formula, symmetry, functional, density [g/cm3]
rhombohedral Ca3RhZn8 intermetallic, R3m, r2SCAN meta-GGA, 5.91